aqueous conversion of [Si(C9H6NO)(OH)3] (trigonal bipyramidal, singlet, ligand bound by 1 phenolic O and 1 ring N) to [Si(C9H6NO)(OH)3] (tetrahedral, singlet, ligand bound by 1 phenolic O), ligand, in any protonation state: 8-hydroxyquinolinate by PBE0-D3(BJ)/SMD//B3LYP-D4 with no outer waters (remark: not checked against measurements) => standard Gibbs energy difference (products − reactants) at 25 °C 0.1 kJ/mol
vacuum-separated HfO₂ (112) slab containing 8 cation planes and constructed from the tetragonal structure (space group P42/nmc), HF adsorbed on both surfaces at 1 per 36 Å² each, indexed to lattice parameters 3.6, 3.6 and 5.2 Å by r2SCAN+rVV10 (remark: not checked against measurements; it may have no barrier to the lower form; only metastable) => surface stress component parallel to the 5.04 Å lattice vector (positive = tensile) -2.04 N/m, in-plane surface stress normal to the 5.04 Å lattice vector (positive = tensile) 3.09 N/m, absolute shear surface stress along the 5.04 Å lattice vector 0.54 N/m
the sublimation Y2(C4H14NSi2)6(s) → Y2(C4H14NSi2)6(g) (C4H14NSi2 has SMILES C[SiH](C)[N-][SiH](C)C), molecular crystal, space group P-1, 2 formula units per primitive cell by PBE0-D4//rev-vdW-DF2 (remark: the same calculation in rev-vdW-DF2 missed its lab check on differences between like compounds) => ΔE_sub (static, no vibrations) 169.5 kJ/mol, enthalpy change on sublimation at 298 K 167.4 kJ/mol, D4 vdW part of the vibrationless sublimation energy 209.0 kJ/mol
HfSi₂ (#63) by r2SCAN + defect scattering theory (remark: not checked against measurements) => Δρ_0 per at.% excess Si, Hf-vacancy-compensated, dilute limit 59.7 μΩ cm
fcc Rh(111)/Rh(111) interface with 3.6 × 10¹⁴ O atoms/cm² between the two sides, bottom-up layer sequence, 0° between close-packed rows, leads aligned with one another by LDA + Landauer transport (remark: the same calculation in r2SCAN missed its lab check on sharp joins of pure metals; an idealized interface; its magnetic state is unsure) => RA product 0.179 fΩ m², ⟨R⟩, average electron reflection probability 28.0 %, ballistic Landauer conductance per unit area 1.562 ×10¹⁵ S/m²
adsorbed cyclo[C(CHCH₃)CHCHCHCH] on the Si-terminated CoSi₂(111) surface by rev-vdW-DF2 (remark: this method missed its lab check) => binding energy to the surface (negative if bound) -1.68 eV, energy of formation from CH₄(g) and H₂(g) 6.60 eV
a-InGaZnO₄ (cooling rate 3 K/ps), O atom (bonded to 2 Ga and 1 Zn; 2.71 Å from the defect) at interstitial H (charge -1; as H on metal; nearest metals Ga at 1.6 Å, In at 2.1 Å, Zn at 2.6 Å, Zn at 3.2 Å and Zn at 3.3 Å) by HSE06 on r2SCAN geometries (remark: such values missed their lab check; a learned potential made the glass; usually not the lowest form at this charge; includes a lasting rearrangement of the glass) => NQCC C_Q for ¹⁷O 5.37 MHz
TaC (Fm-3m), Ag migration by the vacancy mechanism, on Ta's site, paired with a vacancy of Ta by RPBE on r2SCAN geometries (remark: not checked against measurements; activation energies built on it missed their lab check) => 3D migration barrier 4.31 eV, E_saddle,max (solute hops) − E_min (solute–vacancy pair) 0.60 eV
amorphous Ga-Zn oxide (Ga:Zn = 1:1), O atom (bonded to 2 Ga and 1 Zn; 2.73 Å from the defect) at interstitial H (charge +1; as a hydroxyl; nearest metals Ga at 2.3 Å, Zn at 2.3 Å, Ga at 2.4 Å, Ga at 2.6 Å and Zn at 2.8 Å) by DFT (r2SCAN) (remark: not checked against measurements; a learned potential made the glass; without the cell's charged background, about 0.2 eV higher per unit of positive charge; with the core hole its sign may differ) => O 1s binding energy shift without final-state effects, relative to the O average in the defect-free film 0.71 eV, initial-state chemical shift of the O 1s XPS binding energy from the same atom's defect-free value 0.16 eV
clean (110) surface of molybdenum with adsorbed chlorotrimethylsilane, non-dissociative adsorption, θ = 0.89 nm⁻² by r2SCAN+rVV10 (remark: at best metastable, as a reacted form is lower in r2SCAN+rVV10) => shortest Cl(adsorbate)-Mo(surface) bond length 2.65 Å, largest Si-Cl bond length change, adsorbed minus free molecule 0.063 Å
bare (-111) surface of monoclinic ZrO₂, surface O atom (bonded to 2 Zr, and to Si of the adsorbate; 0.1 Å above the adsorbate-free surface's top heavy atom) beside reacted trisilylamine (split into SiH3 (on O) and H6NSi2 (on Zr)), at a coverage of 0.75/nm² by r2SCAN ΔSCF on r2SCAN+rVV10 geometries (remark: its lab check passed, but had no case like this; other products may be lower) => O 1s BE (vs. E_vac of the adsorbate-free surface, one-point calibration to experiment) 536.29 eV, binding energy offset of the oxygen 1s photoemission peak from the substrate's own peak 1.14 eV, O 1s XPS shift due to initial-state effects, measured from the substrate's own peak 0.33 eV, ΔBE_final(O 1s) vs. substrate peak 0.81 eV
the (11-26) twin boundary in WC-type TaN by PBEsol + Landauer transport (remark: the same calculation in r2SCAN missed its lab check on pure metals' clean boundaries; sensitive to the cell, as the crystal has few channels) => RA product 106 fΩ m², ⟨R⟩, average electron reflection probability 78.1 %, ballistic Landauer conductance per unit area 0.007344 ×10¹⁵ S/m²
gaseous Ir(CO)2(NO), name: dicarbonyl(nitrosyl)iridium by binary-encounter-Bethe (BEB) theory on Hartree-Fock orbitals with an ωB97M-V threshold (remark: not checked against measurements; Hartree-Fock's electronic state may differ from DFT's) => total electron impact ionisation cross-section at 70 eV 13.0 Å², total electron impact ionisation cross-section at 100 eV 13.2 Å², total electron impact ionisation cross-section at 200 eV 11.2 Å², total electron impact ionisation cross-section at 500 eV 6.98 Å², total electron impact ionisation cross-section at 1000 eV 4.34 Å²
ZrOBr₂ → ZrOBr + Br (gas phase) by PBE0-D3(BJ)//ωB97X-D3(BJ) (remark: not checked against measurements) => energy required to break the bond at T = 0 K 4.37 eV
amorphous SiO₂ with 4.1 OH/nm², (1-ethyl-1,4-cyclohexadiene)(ethylbenzene)ruthenium adsorbed on a full inhibitor layer of acetic acid (bound by AcOH + OH* → C2H3O2* + H2O; 3.4 per nm²), less one molecule per cell,, slab cell with a surface area of 1.45 nm² by transition-state theory on optB88-vdW//r2SCAN+rVV10 (remark: not checked against measurements; crowded by its periodic images; one patch of a glass that a learned potential made; the slab has a lower form; with estimated vibrations) => activation energy of non-dissociative desorption at 250 °C (Arrhenius) 1.04 eV, log10 of the first-order rate constant for molecular desorption in s⁻¹ at 150 °C 6.6, log10 of the first-order rate constant for molecular desorption in s⁻¹ at 250 °C 9.0, log10 of the first-order rate constant for molecular desorption in s⁻¹ at 350 °C 10.6
the gas-phase ion-pair formation e⁻ + TaCl4(OH) → TaCl3(OH)⁺ + Cl⁻ + e⁻ by r2SCAN-D4//ωB97X-D3(BJ) (remark: not checked against measurements) => E_th (thermochemical, 0 K) 7.00 eV
Ru(0001)-(2×2) with 0.25 ML of O in hcp sites, O atom (in C8H10O2Ru; bonded to C, and to Ru of the surface; one of 2 alike) of the adsorbed product of the step Ru(dmbd)(CO)3 → Ru(dmbd)(CO)2* + CO* (dmbd = 2,3-dimethylbutadiene), at a coverage of 0.99/nm² by RPBE ΔSCF on r2SCAN+rVV10 geometries (remark: not checked against measurements; the product may have lower forms) => ΔBE(O 1s) vs. O bonded to C in Ru(dmbd)(CO)₃(g) (adsorbate-free surface work function added) -2.94 eV
gas-phase insertion Pt(CH3)2(cod) + SiCl2 → Pt(SiCl2CH3)(CH3)(cod), cod: 1,5-cyclooctadiene by transition-state theory with Eckart tunneling on PBE0-D3(BJ)//ωB97X-D3(BJ) (remark: the same calculation in ωB97M-V missed its lab check on rates; overstated, as the saddle lies below the reactants; may be far slower at low pressure) => log₁₀ of the rate coefficient in cm³ molecule⁻¹ s⁻¹ at 100 °C in the high-pressure limit -9.6, log₁₀ of the rate coefficient in cm³ molecule⁻¹ s⁻¹ at 200 °C in the high-pressure limit -9.6, log₁₀ of the rate coefficient in cm³ molecule⁻¹ s⁻¹ at 300 °C in the high-pressure limit -10.2, log₁₀ of the rate coefficient in cm³ molecule⁻¹ s⁻¹ at 400 °C in the high-pressure limit -10.9
gas-phase reaction Ni(hfac)2 → Ni(hfac) + hfac, hfac: hexafluoroacetylacetonato by a collision-limit estimate on PBE0-D3(BJ) (remark: not checked against measurements; a ground state's spin is unsure) => log₁₀ of the upper-bound high-pressure-limit rate coefficient in s⁻¹ at 200 °C -20.9, log₁₀ of the upper-bound high-pressure-limit rate coefficient in s⁻¹ at 300 °C -13.6, log₁₀ of the upper-bound high-pressure-limit rate coefficient in s⁻¹ at 400 °C -8.5
amorphous In-Ga-Zn-O (In:Ga:Zn = 3:1:2), O atom (bonded to 1 In, 1 Ga and 1 Zn; 3.39 Å from the defect) at interstitial H (charge +1; as a hydroxyl; nearest metals Zn at 2.3 Å, Zn at 2.3 Å, In at 2.6 Å, In at 2.9 Å and In at 3.0 Å) by HSE06 on r2SCAN geometries (remark: such values missed their lab check; a learned potential made the glass) => NQCC C_Q for ¹⁷O 5.63 MHz
gas-phase dissociation SiMe2(OH)⁺ → SiMe2 + OH⁺ by ωB97M-V//ωB97X-D3(BJ) (remark: not checked against measurements) => E_diss at 0 K 11.14 eV
gaseous Cu(OMe)2, name: dimethoxocopper by PBE0-D3(BJ)//ωB97X-D3(BJ) (remark: not checked against measurements) => vertical ionisation energy (VIE) 8.90 eV
gaseous Ta(NH2)4⁺, cation of: tetraamidotantalum by ωB97M-V//ωB97X-D3(BJ) => spin multiplicity of the lowest electronic state 1
the aqueous cleavage of the Si-O bond of SiF3-OSiH3 (a cluster model of SiO2) by HF with HCl, 3 further explicit waters, etchant at 1 mol/L, its parts already together, associative path by ωB97M-V/SMD//B3LYP-D4 (remark: this method missed its lab check) => electronic energy ΔE of the third reaction intermediate (adduct) measured from the separated reactants -62.2 kJ/mol, electronic energy of the fourth transition state relative to the separated reactants (Si-O breaks and H transfer) -32.8 kJ/mol, electronic energy of the exit-channel complex relative to the separated-reactant asymptote -47.3 kJ/mol
an adlayer of (CH3)3CN on Si-terminated hexagonal MoSi2(10-11), 1.78 nm² cell by r2SCAN+rVV10//rev-vdW-DF2 (remark: not checked against measurements) => adsorbate formation energy, averaged over all adsorbates at 0.6/nm², with respect to CH₄(g), NH₃(g) and H₂(g) 2.04 eV, adsorbate formation energy, averaged over all adsorbates at 1.1/nm², with respect to CH₄(g), NH₃(g) and H₂(g) 2.04 eV, adsorbate formation energy, averaged over all adsorbates at 1.7/nm², with respect to CH₄(g), NH₃(g) and H₂(g) 2.02 eV, adsorbate formation energy, averaged over all adsorbates at 2.2/nm², with respect to CH₄(g), NH₃(g) and H₂(g) 2.02 eV, adsorbate formation energy, averaged over all adsorbates at 2.8/nm², with respect to CH₄(g), NH₃(g) and H₂(g) 2.13 eV, adsorbate formation energy, averaged over all adsorbates at 3.4/nm², with respect to CH₄(g), NH₃(g) and H₂(g) 2.33 eV
oxidative addition reaction Ru(CO)₄ + HCl → RuHCl(CO)₄ in the gas phase by ωB97M-V//ωB97X-D3(BJ) => Eckart-barrier tunneling enhancement factor at the highest saddle point at 100 °C 1, Eckart-barrier tunneling enhancement factor at the highest saddle point at 200 °C 1, Eckart-barrier tunneling enhancement factor at the highest saddle point at 300 °C 1, Eckart-barrier tunneling enhancement factor at the highest saddle point at 400 °C 1
cleavage of the Ga–N bond by HBr in water for the Ga(OH)₂(H₂O)-NHGa(OH)₂(H₂O) cluster model of GaN, 3 additional explicit water molecules, 1 M preassociated etchant, incoming ligand binds to the metal first by LC-ωPBE-D3(BJ)/SMD//B3LYP-D4 (remark: this method missed its lab check; the metal has fewer neighbors than in many solids, so may react far more easily than its film; the metal may hold too few waters; ωB97M-V's barriers on metals are below measured ones; forms with a further bridge, which can be much lower, were left out) => Gibbs energy of activation at 25 °C taken as the largest increase from the reactants or any preceding minimum 65.2 kJ/mol, lg(k/s⁻¹) per bond from Eyring theory at 25 °C and c(preassociated etchant) = 1 mol/L 1.4
a shorted capacitor of polar (Pca21) Hf0.5Zr0.5O2 (111) between Pt(111) electrodes, 4 cation planes thick, ordered alloy, fcc Pt strained to fit the film, abrupt single-domain model, polarization counted from cubic fluorite by r2SCAN+rVV10 (remark: not checked against measurements; rough, as the film has no bulk-like middle; an electrode reconstructed) => polarization along the film normal for the mid-film structure at zero electric field, with respect to cubic fluorite 32.4 μC/cm², mid-film ε_⊥ (vs. bulk clamped to the film's in-plane lattice) 0.0 %
wurtzite AlN (P63mc), Si on Al's site, net spin 1 μB at charge 0 and 0 μB at charge -1 by HISS (remark: one charge is never the lowest (negative U); this method missed its lab check) => acceptor level (0/−1) above E_v 5.94 eV, acceptor level (0/−1) below E_c 0.68 eV
amorphous ternary oxide containing indium and gallium in a mole ratio of 1 to 1, In atom (with a share of the trapped electrons; neighbours O at 2.10, 2.10 and 2.20 Å; nearest metal Ga at 2.60 Å; 2.92 Å from the defect) at interstitial H (charge -1; as a hydroxyl; nearest metals Ga at 2.5 Å, In at 2.6 Å, In at 2.8 Å, In at 2.9 Å and In at 3.0 Å) by LAK ΔSCF on r2SCAN geometries (remark: not checked against measurements; a learned potential made the glass; metals trap two of the electrons, and in HSE06 such forms are almost never as stable as charge +1; includes a lasting rearrangement of the glass; without the cell's charged background, about 0.2 eV higher per unit of positive charge) => In 3d BE shift vs. mean In BE of the defect-free film -0.62 eV
H₂O₂-mediated Ge–O bond scission in the GeO₂ model cluster Ge(OH)₃-OGeH₃ in water without cleavage of the etchant's O–O bond, extra explicit waters: 3, etchant: 1 M, mechanism: associative by LC-ωPBE-D3(BJ)/SMD//B3LYP-D4 (remark: this method missed its lab check) => Gibbs energy of activation at 25 °C taken as the largest increase from the reactants or any preceding minimum 58.9 kJ/mol, log10 of the Eyring rate constant per bond (s⁻¹) at 25 °C and 1 M etchant 2.5
clean W(110), tetrakis(dimethylamido)hafnium adsorbed on a full inhibitor layer of 1,3-diisopropylimidazol-2-ylidene (bound by IiPr → C9H15N2* + ½ H2; 1.3 per nm²), less one molecule per cell,, slab cell with a surface area of 1.48 nm² by transition-state theory on r2SCAN+rVV10 (remark: not checked against measurements; with estimated vibrations) => activation energy of non-dissociative desorption at 250 °C (Arrhenius) 2.97 eV, log10 of the attempt frequency for molecular desorption in s⁻¹ at 250 °C 23.7, log10 of the first-order rate constant for molecular desorption in s⁻¹ at 150 °C -11.7, log10 of the first-order rate constant for molecular desorption in s⁻¹ at 250 °C -4.9, log10 of the first-order rate constant for molecular desorption in s⁻¹ at 350 °C -0.3